{"formula": "hexagonal FeGe", "sg": "P6/mmm", "case": "(10-13) surface", "xc": "r2SCAN meta-GGA", "work function φ [eV]": 4.7}
{"formula": "1T-Te₂Ti", "sg": "P-3m1", "observed": "density 6.26 g/cm³ (CdI2 type, X-ray diffraction)", "xc": "rev-vdW-DF2", "density [g cm⁻³]": 6.32, "formation energy ΔEcp relative to the most competing phases [meV/atom]": -29, "N(EF) [per eV per atom]": 0.51}
{"formula": "TiCr2GeC2", "sg": "P63/mmc", "xc": "r2SCAN meta-GGA", "ΔHf [eV atom⁻¹]": -0.4}
{"formula": "orthorhombic BiCs₃InLiSn₂", "sg": "P2₁2₁2₁", "xc": "HSEsol", "theoretical band-gap energy [eV]": 1.3}
{"formula": "orthorhombic Mg₂O₄Si", "sg": "Pnma", "observed": "formation enthalpy -2177 kJ/mol, or -3.2236 eV/atom (forsterite, 298.15 K)", "xc": "r2SCAN meta-GGA", "ΔHf [eV atom⁻¹]": -2.8}
{"formula": "Ag2GaIO6", "sg": "R-3", "xc": "r2SCAN+rVV10", "total magnetic moment per atom [μ_B/atom]": 0.0}
{"formula": "monoclinic In₂NiO₅Sr", "sg": "C2/m", "xc": "r2SCAN+U", "density [g cm⁻³]": 6.72}
{"formula": "Ba3Y2P4", "sg": "I4/mmm", "xc": "r2SCAN meta-GGA", "density [g cm⁻³]": 4.44, "formation energy ΔEcp relative to the most competing phases [meV/atom]": 199, "energy of cohesion [eV atom⁻¹]": 4.42, "N(EF) [per eV per atom]": 0.60}
{"formula": "triclinic Al₃BiTe₆", "sg": "P1", "xc": "r2SCAN+rVV10", "density [g cm⁻³]": 5.34, "formation energy ΔEcp relative to the most competing phases [meV/atom]": 26, "energy of cohesion [eV atom⁻¹]": 3.32}
{"formula": "monoclinic Ni₃P₃V", "sg": "P2₁/m", "xc": "r2SCAN+rVV10", "average volume per atom [Å³ per atom]": 12}
{"formula": "orthorhombic H₄NdPd₃", "sg": "P2₁2₁2", "xc": "r2SCAN+rVV10", "average volume per atom [Å³ per atom]": 11}
{"formula": "monoclinic Cu₂NbO₁₁Ta₃", "sg": "C2/c", "xc": "r2SCAN meta-GGA", "total magnetic moment per atom [μ_B/atom]": 0.0}